Simulation summary

crystal & symmetry & case & theory & remark & result \\
\hline
bare TiN(100) & - & ordered monolayer of the phosphonic acid C11H25O3P (R-PO(OH)2 → RPO3H* + ½ H2, R = undecyl) & rev-vdW-DF2 & this kind of calculation missed its lab check & surface density that minimises the energy per adsorbed molecule (3.2, 3.74 and 4.48 compared) 4.48 molecules/nm² \\
gas-phase dissociative ionization e⁻ + GaMe2Br → GaMeBr⁺ + CH3 + 2 e⁻ & - & - & B2GP-PLYP-D3(BJ)//ωB97X-D3(BJ) & not checked against measurements & thermodynamic threshold energy at 0 K 9.94 eV \\
gas-phase dissociation CuCp → Cu + Cp & - & - & CCSD(T)//ωB97X-D3(BJ) & not checked against measurements & dissociation energy at 0 K 2.63 eV \\
B-Ta2O5 & C2/c & Cu on Ta's site, with the pure elements as reservoirs & HSE06 & a hybrid suits this metal reservoir poorly; not checked against measurements & midgap formation energy 9.95 eV; favored charge state for the Fermi level at the gap center -3 e; formation energy at the VBM for charge state +4 8.36 eV; formation energy at the VBM for charge state +3 8.77 eV; formation energy at the VBM for charge state +2 9.28 eV; formation energy at the VBM for charge state +1 10.44 eV \\
gas-phase dissociative electron attachment e⁻ + GaMe(NHMe) → GaMe + NHMe⁻ & - & - & ωB97M-V//ωB97X-D3(BJ) & not checked against measurements & thermodynamic threshold energy at 0 K 1.35 eV \\
reaction Cu(cod)* + O* → Cu(cyclo[CH2CH2CHCHCH2CHCHCH])* + OH* on Cu(111) & - & cod: 1,5-cyclooctadiene & optB88-vdW//rev-vdW-DF2 & the same calculation in rev-vdW-DF2 missed its lab check; a lower minimum lies just before the saddle & barrier height from the separately adsorbed reactants 0.69 eV \\
an O vacancy near the interface of amorphous HfO2 on amorphous InGaZn4O7 & - & 0.2 Å into the amorphous HfO2 from interface 1, total charge 0, reaction: the O vacancy + H2 → 2 H on its cations & HSE06 & one path at one site in one model; more than one step, with one saddle converged; not checked against measurements & transition-state energy, E$_{TS}$, with the bare neutral site and H$_2$ in the gas phase as the energy zero 1.00 eV \\
clean Ir(111) surface after uptake of 3.9 Cl atoms/nm² & - & removal of one surface atom as IrCl3(g), 0.76 nm² cell & r²SCAN+rVV10 & not checked against measurements; an upper bound & energy required for removal at the least strongly held site found, any ligands being taken from the surface 8.23 eV \\